Calculated properties

| Formula | Symmetry | Functional | Remark | Result |
|---|---|---|---|---|
| Pr2CoRu3Si4 | P-4m2 | DFT-r2SCAN | - | shear modulus 88 GPa; Young's modulus 218 GPa |
| LiCuSi2B12 | P-1 | DFT-r2SCAN | - | net magnetic moment 0.00 μB/atom |
| Zr5O4N4 | F-43m | DD-r2SCANH with spin-orbit coupling | - | computed band gap 3.62 eV |
| TbH2Cl | R-3m | HSE06+D3 | - | volume 14.0 Å³/atom |
| La2Ir2Al | C2/c | DFT-r2SCAN | - | shear modulus 26 GPa; Young's modulus 73 GPa |
| ScZr7Al6 | P-6m2 | DFT-r2SCAN | - | net magnetic moment 0.00 μB/atom |
| BaSi4O9 | Ama2 | DFT-HSE06 | - | computed band gap 6.67 eV |
| (100) LuHf2Pt3SnGeBi surface | C222_1 | DFT-r2SCAN | may be polar | surface energy 1.66 J/m2 |